Cs2Rb3AgCl6 (C2/m) by r2SCAN+rVV10 → electron occupation of the 5p subshell per cesium atom 6.0, DOS-weighted average of E − E_VBM over occupied Cs 5p states -6.92 eV, electron occupation of the 4p subshell per rubidium atom 6.0, DOS-weighted average of E − E_VBM over occupied Rb 4p states -9.45 eV, electron occupation of the 4d subshell per silver atom 9.9, DOS-weighted average of E − E_VBM over occupied Ag 4d states -1.49 eV
YMo2Fe5Co5 (No. 2) by r²SCAN → electron occupation of the 3d subshell per cobalt atom 7.8, occupied Co 3d band center relative to the Fermi level -2.60 eV
La2Au4Zn3Al (P-4m2) by r²SCAN → electron occupation of the 3d subshell per zinc atom 10, occupied Zn 3d band center relative to the Fermi level -7.48 eV, electron occupation of the 3p subshell per aluminum atom 2.6, occupied Al 3p band center relative to the Fermi level -2.81 eV
CoNi7Pt4 (No. 2) by r²SCAN → electron occupation of the 3d subshell per cobalt atom 7.6, occupied Co 3d band center relative to the Fermi level -2.88 eV, electron occupation of the 3d subshell per nickel atom 8.8, occupied Ni 3d band center relative to the Fermi level -2.18 eV, electron occupation of the 5d subshell per platinum atom 9.0, occupied Pt 5d band center relative to the Fermi level -3.90 eV
Rh5Zn4Ga (No. 123) by r²SCAN → electron occupation of the 4p subshell per gallium atom 2.2, occupied Ga 4p band center relative to the Fermi level -4.13 eV
CaCuGe2O6 (C2/c) by r2SCAN+U → electron occupation of the 2p subshell per oxygen atom 5.1, DOS-weighted average of E − E_VBM over occupied O 2p states -2.35 eV
BaSr3Pd (No. 2) by r2SCAN+rVV10 → electron occupation of the 5p subshell per barium atom 6.0, occupied Ba 5p band center relative to the Fermi level -14.53 eV, electron occupation of the 4d subshell per palladium atom 9.7, occupied Pd 4d band center relative to the Fermi level -3.07 eV
K2RhF6 (P-3m1) by r²SCAN → electron occupation of the 3p subshell per potassium atom 6.0, DOS-weighted average of E − E_VBM over occupied K 3p states -11.25 eV, electron occupation of the 4d subshell per rhodium atom 6.6, DOS-weighted average of E − E_VBM over occupied Rh 4d states -3.38 eV, electron occupation of the 2p subshell per fluorine atom 5.6, DOS-weighted average of E − E_VBM over occupied F 2p states -3.57 eV
LiAcCd2O4 (No. 63) by r²SCAN → electron occupation of the 4d subshell per cadmium atom 9.9, DOS-weighted average of E − E_VBM over occupied Cd 4d states -6.67 eV, electron occupation of the 6d subshell per actinium atom 1.2, DOS-weighted average of E − E_VBM over occupied Ac 6d states -2.64 eV, electron occupation of the 5f subshell per actinium atom 0.5, DOS-weighted average of E − E_VBM over occupied Ac 5f states -2.26 eV
CdSn5Br12 (C2/m) by r2SCAN+rVV10 → electron occupation of the 4d subshell per cadmium atom 10, DOS-weighted average of E − E_VBM over occupied Cd 4d states -7.99 eV, electron occupation of the 5s subshell per tin atom 2.0, DOS-weighted average of E − E_VBM over occupied Sn 5s states -4.91 eV, electron occupation of the 5p subshell per tin atom 1.4, electron occupation of the 4p subshell per bromine atom 5.4
La4CoBiSb (No. 63) by r2SCAN+rVV10 → electron occupation of the 5d subshell per lanthanum atom 2.2, occupied La 5d band center relative to the Fermi level -2.16 eV, electron occupation of the 4f subshell per lanthanum atom 0.2, occupied La 4f band center relative to the Fermi level -1.64 eV, electron occupation of the 3d subshell per cobalt atom 7.9, occupied Co 3d band center relative to the Fermi level -2.30 eV
PaCo6Si4 (No. 187) by r²SCAN → electron occupation of the 3p subshell per silicon atom 2.9, occupied Si 3p band center relative to the Fermi level -4.40 eV
Ni4Ge3As9 (No. 8) by r²SCAN → electron occupation of the 3d subshell per nickel atom 8.8, occupied Ni 3d band center relative to the Fermi level -2.96 eV, electron occupation of the 4s subshell per germanium atom 1.5, occupied Ge 4s band center relative to the Fermi level -8.29 eV, electron occupation of the 4p subshell per germanium atom 2.7, occupied Ge 4p band center relative to the Fermi level -3.39 eV
15R-ZnS by r²SCAN → electron occupation of the 3d subshell per zinc atom 10, DOS-weighted average of E − E_VBM over occupied Zn 3d states -6.14 eV, electron occupation of the 3p subshell per sulfur atom 5.2, DOS-weighted average of E − E_VBM over occupied S 3p states -2.63 eV
Sc3Cu4Si2 (No. 189) by r²SCAN → electron occupation of the 3d subshell per scandium atom 1.9, occupied Sc 3d band center relative to the Fermi level -1.97 eV, electron occupation of the 3d subshell per copper atom 9.7, occupied Cu 3d band center relative to the Fermi level -3.16 eV, electron occupation of the 3p subshell per silicon atom 3.5, occupied Si 3p band center relative to the Fermi level -2.66 eV
Y6BiS4 (No. 63) by r²SCAN → electron occupation of the 4d subshell per yttrium atom 2.2, electron occupation of the 6s subshell per bismuth atom 1.6, occupied Bi 6s band center relative to the Fermi level -11.57 eV, electron occupation of the 6p subshell per bismuth atom 3.8, occupied Bi 6p band center relative to the Fermi level -3.15 eV, electron occupation of the 3p subshell per sulfur atom 4.6